r2SCAN+rVV10 predicts that a free-standing (101) slab of polar orthorhombic (Pca21) Hf0.5Zr0.5O2 with 8 cation layers (polar c axis, alternating Hf and Zr planes, 1×2 supercell, 3 OH⁻ adsorbed on the positive surface and 3 H⁺ on the negative surface per 74 Å² cell) (remark: not checked against measurements; includes the effect of the field from its faces' net charge) has a surface excess energy per unit area relative to the parent crystal and gaseous H2O at 0 K, averaged over both sides of 1.330 J m-2, an E_rel w.r.t. monoclinic P21/c bulk and H2O(g) at 0 K of 420.7 meV per cation and an adsorption energy ΔE_ads of H2O on the bare slab, normalized per pair of surface charges added (negative if stabilizing) of -2.685 eV. PBEsol at r2SCAN's lattice gives interstitial N next to interstitial N in monoclinic HfO2 (space group P21/c) (charge -1, Ci symmetry, local vibrational mode: the only one, mainly a stretch of N-N) (remark: its lab check passed, but had no case like this) a vibrational frequency in the harmonic approximation of 1970 cm-1. CCSD(T)-corrected RPA+rSE//r2SCAN+rVV10 predicts that pyridine adsorbed on β-Si3N4(0001) with 6.0 F and 6.0 NH per nm² (molecularly adsorbed at 0.67 per nm²) (remark: not checked against measurements) has an adsorption energy (negative if bound) of -0.44 eV. transition-state theory on PBEsol with r2SCAN+rVV10's prefactor predicts that a lone Ru adatom on the Al-alloyed Ta(110) surface, with Al in 25% of top-layer sites (remark: not checked against measurements; the added element's arrangement is assumed) has a single-path hopping rate in the most favorable direction at 25 °C of 1.9e-07 s⁻¹, a single-path hopping rate in the most favorable direction at 100 °C of 0.0014 s⁻¹, a single-path hopping rate in the most favorable direction at 250 °C of 36 s⁻¹ and a single-path hopping rate in the most favorable direction at 400 °C of 10000 s⁻¹.